Calculated properties

When cubic Fe2MnPd [Fm-3m] (pressure: 5 GPa) is calculated with PBEsol+DMFT, the largest long-lived d-shell local moment in the paramagnetic state is 2.792 μB and the largest instantaneous d-shell moment m_inst is 3.201 μB.